Crystal & Symmetry & Method & Energy of formation [eV/atom] \\
\hline
LiSi2BO6 & C2 & r2SCAN+rVV10 & -2.8 \\
monoclinic CrKP$_2$S$_7$ & C2, monoclinic & DFT (PBE) & -0.6 \\
InThNSe2 & P21/m & r2SCAN meta-GGA & -1.4 \\
orthorhombic Co$_2$FeCa$_2$Ge$_5$ & Ibam, orthorhombic & r2SCAN meta-GGA & -0.3 \\
monoclinic NiMgLa$_2$O$_6$ & P2$_1$/c, monoclinic & DFT (PBE) & -2.5 \\
tetragonal Al$_3$Re$_6$As & P4/nmm, tetragonal & r2SCAN meta-GGA & -0.2 \\
trigonal Cd$_2$AgLaTe$_4$ & P3m1, trigonal & r2SCAN+rVV10 & -0.8 \\
orthorhombic SnRu$_5$W$_2$B$_2$ & Cmmm, orthorhombic & DFT (PBE) & -0.1 \\